We ran PBEsol on polar orthorhombic (Pca21) ZrO2 with Lu on 12.5% of the cation sites and Nb on 12.5% of the cation sites (stress-free, one quasi-random Zr24Lu4Nb4O64 cell, uniform polarization reversal through the tetragonal structure) (remark: the same calculation in r2SCAN+rVV10 missed its lab check; real films switch at far lower fields) and found that its Ec (intrinsic, max. path slope, forward) is 8.4 MV/cm and its Ec (intrinsic, max. path slope, backward) is 9.4 MV/cm.

When Pca2₁ Hf₀.₅Zr₀.₅O₂ with 6.25% Mn on cation sites, compensated by vacancies on 3.12% of O sites (zero stress, single Hf₁₅Zr₁₅Mn₂O₆₂ SQS, homogeneous polarization switching via Pbcm, O ions crossing the cation planes) is calculated with PBEsol (remark: the same calculation in r2SCAN+rVV10 missed its lab check; real films switch at far lower fields), the Ec (intrinsic, max. path slope, forward) is 16.2 MV/cm and the Ec (intrinsic, max. path slope, backward) is 16.3 MV/cm.